hydroxylated (-111) facet of m-ZrO2 bearing 2.3 terminal and 2.3 bridging OH groups plus 2.3 adsorbed H2O per nm², surface Zr atom (bonded to 6 O; 2.1 Å below the surface's top heavy atom; one of 3 alike) by HSE06 ΔSCF on r2SCAN+rVV10 geometries (remark: its lab check passed, but had no case like this; its calibration, in a metal, may not carry over; less sure for a transition metal in a compound) => core-level Zr 3d5/2 binding energy (from the vacuum level, calibrated to one measured line) 186.49 eV
SiO2(101) (α-cristobalite, single SiOH: 4.9 nm⁻²), Zr atom (in C7H12NOZr; bonded to O, N and 5 C, and to O of the surface) of the adsorbed product of the step O-Zr(C5H5)(NMe2)2* + H2O → O-Zr(C5H5)(NMe2)(OH)* + HNMe2 (earlier: ZrCp(NMe2)3 binds at O-H and loses NMe2 as HNMe2), coverage 0.61 per nm² by PBEsol ΔSCF on r2SCAN+rVV10 geometries (remark: its lab check passed, but had no case like this; its calibration, in a metal, may not carry over; the product may have lower forms; less sure for a transition metal in a compound) => core-level Zr 3d5/2 binding energy (from the vacuum level of the adsorbate-free surface, calibrated to one measured line) 186.57 eV
β-Si3N4(0001) surface with 6.0 NH2 and 6.0 NH groups per nm², Zr atom (in C4H14N3Zr; bonded to 3 N, and to 2 N of the surface) of the adsorbed product of the step N-Zr(NMe2)3* + NH3 → N-Zr(NH2)(NMe2)2* + HNMe2 (earlier: Zr(NMe2)4 binds at N-H and loses NMe2 as HNMe2), coverage 0.67 per nm² by r2SCAN ΔSCF on r2SCAN+rVV10 geometries (remark: its lab check passed, but had no case like this; its calibration, in a metal, may not carry over; the product may have lower forms; less sure for a transition metal in a compound) => core-level Zr 3d5/2 binding energy (from the vacuum level of the adsorbate-free surface, calibrated to one measured line) 184.18 eV
clean MgO(100) surface, Zr atom (bonded to 4 Cl, and to O of the surface) of intact adsorbed ZrCl4, coverage 0.71 per nm² by PBEsol ΔSCF on r2SCAN+rVV10 geometries (remark: its lab check passed, but had no case like this; its calibration, in a metal, may not carry over; a bond of the surface opens; less sure, as electrons probably drifted into a level that the hole pulls down; less sure for a transition metal in a compound) => core-level Zr 3d5/2 binding energy (from the vacuum level of the adsorbate-free surface, calibrated to one measured line) 186.50 eV
clean RuAl(110) surface, Zr atom (bonded to 4 Cl, and to Ru of the surface) of intact adsorbed ZrCl4, coverage 1.00 per nm² by PBEsol ΔSCF on r2SCAN+rVV10 geometries (remark: its lab check passed, but had no case like this; its calibration, in a metal, may not carry over; less sure for a transition metal in a compound) => core-level Zr 3d5/2 binding energy (from the Fermi level, calibrated to one measured line) 180.04 eV
bare Cu(111) slab, Zr atom (bonded to 4 I, and to 3 Cu of the surface) of intact adsorbed ZrI4, coverage 1.14 per nm² by PBEsol ΔSCF on r2SCAN+rVV10 geometries (remark: its lab check passed, but had no case like this; its calibration, in a metal, may not carry over; less sure for a transition metal in a compound) => core-level Zr 3d5/2 binding energy (from the Fermi level, calibrated to one measured line) 180.07 eV
bare Ir(111) slab, Zr atom (bonded to 4 Cl, and to 2 Ir of the surface) of intact adsorbed ZrCl4, coverage 0.98 per nm² by PBEsol ΔSCF on r2SCAN+rVV10 geometries (remark: its lab check passed, but had no case like this; its calibration, in a metal, may not carry over; less sure for a transition metal in a compound) => core-level Zr 3d5/2 binding energy (from the Fermi level, calibrated to one measured line) 180.24 eV
4H-SiC(0001) surface functionalized with one OH at each top-layer Si site, Zr atom (in C8H26N4Zr; bonded to 4 N, and to 3 O of the surface) of reacted Zr(NMe2)4 (turned into C8H26N4Zr (with H2 from the slab, on O)), coverage 1.02 per nm² by HSE06 ΔSCF on r2SCAN+rVV10 geometries (remark: its lab check passed, but had no case like this; an idealized termination; its calibration, in a metal, may not carry over; other products may be lower; less sure for a transition metal in a compound) => core-level Zr 3d5/2 binding energy (from the vacuum level of the adsorbate-free surface, calibrated to one measured line) 186.21 eV
bare α-Al2O3(0001), Zr atom (bonded to 4 N, and to 3 O of the surface) of intact adsorbed Zr(NEtMe)4, coverage 0.73 per nm² by r2SCAN ΔSCF on r2SCAN+rVV10 geometries (remark: its lab check passed, but had no case like this; its calibration, in a metal, may not carry over; less sure for a transition metal in a compound) => core-level Zr 3d5/2 binding energy (from the vacuum level of the adsorbate-free surface, calibrated to one measured line) 186.95 eV
bare amorphous InGaZnO4 substrate, Zr atom (bonded to 4 N, and to 2 O of the surface) of intact adsorbed Zr(NMe2)4, coverage 0.86 per nm² by HSE06 ΔSCF on r2SCAN+rVV10 geometries (remark: its lab check passed, but had no case like this; one small patch, and a learned potential made the glass; partly dissociated, with a bond stretched by over 18%; its calibration, in a metal, may not carry over; less sure for a transition metal in a compound) => core-level Zr 3d5/2 binding energy (from the vacuum level of the adsorbate-free surface, calibrated to one measured line) 187.50 eV
Si(100)-2×1 surface saturated with H–Si–Si–OH dimers, all oriented the same way within a row, Zr atom (in C8H25N4Zr; bonded to 4 N, and to O of the surface) of reacted Zr(NMe2)4 (turned into C8H25N4Zr (with H from the slab, on O)), coverage 0.85 per nm² by r2SCAN ΔSCF on r2SCAN+rVV10 geometries (remark: its lab check passed, but had no case like this; its calibration, in a metal, may not carry over; other products may be lower; less sure, as electrons probably drifted into a level that the hole pulls down; less sure for a transition metal in a compound) => core-level Zr 3d5/2 binding energy (from the vacuum level of the adsorbate-free surface, calibrated to one measured line) 185.10 eV
pristine CoSi2(111) terminated by a complete Si–Co–Si triple layer, Zr atom (in Cl3Zr; bonded to 3 Cl, and to 4 Si and 3 Co of the surface) of reacted ZrCl4 (split into Cl3Zr (on Co and Si) and Cl (on Co and Si)), coverage 0.91 per nm² by RPBE ΔSCF on r2SCAN+rVV10 geometries (remark: its lab check passed, but had no case like this; its calibration, in a metal, may not carry over; other products may be lower; less sure for a transition metal in a compound) => core-level Zr 3d5/2 binding energy (from the Fermi level, calibrated to one measured line) 180.12 eV